DFT results

LDA run on ordered AlP0.2As0.2Sb0.6 [R3m, No. 160], Zn(Al) center (next to 3 P and 1 Sb), site fraction 1/20 (remark: doubtful: it includes the strain energy of another functional's geometry) finished: energy of substitution = 0.69 eV
PBEsol run on ordered ZnSe0.5Te0.5 [P3m1, No. 156], Cl(Te) center (site 3 of 4), site fraction 1/12 finished: calculated maximum gap around the Fermi energy = 0.584 eV, calculated HOMO-LUMO gap = 0.000 eV; vs experiment: undoped ZnSe0.5Te0.5 (alloy, F-43m): band gap 2.12 eV
r²SCAN run on ordered Mg0.5Cd0.25Zn0.25Te [R3m, No. 160], (11-20) slab, t_film = 6.7 Å finished: surface energy per unit area = 0.34 J/m²
HISS run on FIRb, thin (101)-oriented layer, approximately 8 Å thick, indexed in the unit cell of the ordered structure finished: ionisation energy = 5.24 eV